DFT results

formula, system, method, remark, result
amorphous InGaZnO4, "O atom (bonded to 3 In; 3.12 Å from the defect) at interstitial H (charge -1; as a hydroxyl; nearest metals Ga at 2.4 Å, In at 2.6 Å, Ga at 2.7 Å, Zn at 2.8 Å and In at 3.3 Å)", LAK on r²SCAN geometries, "such values missed their lab check; a learned potential made the glass; it may ionize in a larger cell; metals trap two of the electrons, and in HSE06 such forms are almost never as stable as charge +1", oxygen-17 quadrupolar coupling C_Q 4.92 MHz
amorphous InGaZnO_x (In/Ga/Zn molar ratio 1/1/4), "O atom (bonded to 1 Ga and 2 Zn at 1.84 to 2.02 Å), pristine, quenched model 1", r2SCAN, such values missed their lab check; a learned potential made the glass, oxygen-17 quadrupolar coupling C_Q 3.65 MHz; quadrupolar asymmetry 0.27
non-crystalline In-Zn oxide of metal composition In:Zn = 1:1, "O atom (bonded to 3 In; 3.61 Å from the defect) at an O vacancy (charge +2; the missing O was bonded to 4 In; nearest metals In at 2.3 Å, In at 2.3 Å, In at 2.3 Å, In at 2.5 Å and In at 3.3 Å)", r2SCAN, such values missed their lab check; a learned potential made the glass; the structure isn't a minimum in HSE06; includes a lasting rearrangement of the glass, oxygen-17 quadrupolar coupling C_Q 4.11 MHz; quadrupolar asymmetry 0.29
non-crystalline Ga-Zn oxide of metal composition Ga:Zn = 1:1, "O atom (bonded to 2 Ga and 1 Zn; 3.26 Å from the defect) at interstitial H (charge -1; as H on metal; nearest metals Ga at 1.6 Å, Ga at 2.2 Å, Ga at 3.0 Å, Zn at 3.1 Å and Zn at 3.3 Å)", r2SCAN, such values missed their lab check; a learned potential made the glass; usually not the lowest form at this charge, oxygen-17 quadrupolar coupling C_Q 5.70 MHz; quadrupolar asymmetry 0.50
non-crystalline In-Zn oxide of metal composition In:Zn = 2:1, "O atom (bonded to 3 In and 1 Zn; 2.41 Å from the defect) at interstitial H (charge +1; as a hydroxyl; nearest metals In at 2.6 Å, In at 2.6 Å, Zn at 2.7 Å, Zn at 2.8 Å and Zn at 3.0 Å)", r2SCAN, such values missed their lab check; a learned potential made the glass; includes a lasting rearrangement of the glass, oxygen-17 quadrupolar coupling C_Q -1.88 MHz; quadrupolar asymmetry 0.27
amorphous InGaZnO_x (In/Ga/Zn molar ratio 1/3/2), "O atom (bonded to 1 In, 1 Ga and 1 Zn at 1.86 to 2.16 Å), pristine, quenched model 3", HSE06 on r²SCAN geometries, such values missed their lab check; a learned potential made the glass, oxygen-17 quadrupolar coupling C_Q 5.48 MHz
amorphous InGaZnO_x (In/Ga/Zn molar ratio 1/1/2), "O atom (bonded to 2 In and 2 Zn; 2.36 Å from the defect) at interstitial H (charge -1; as H on metal; nearest metals In at 1.8 Å, In at 1.9 Å, Zn at 2.2 Å, Zn at 2.9 Å and Zn at 3.2 Å)", LAK on r²SCAN geometries, such values missed their lab check; a learned potential made the glass; usually not the lowest form at this charge; includes a lasting rearrangement of the glass, oxygen-17 quadrupolar coupling C_Q 2.35 MHz
amorphous In-Ga oxide (In:Ga = 3:1), "O atom (bonded to 1 In and 3 Ga; 3.10 Å from the defect) at interstitial H (charge +1; as a hydroxyl; nearest metals In at 2.8 Å, Ga at 2.9 Å, In at 2.9 Å, In at 3.1 Å and In at 3.1 Å)", r2SCAN, such values missed their lab check; a learned potential made the glass; includes a lasting rearrangement of the glass, oxygen-17 quadrupolar coupling C_Q 4.31 MHz; quadrupolar asymmetry 0.54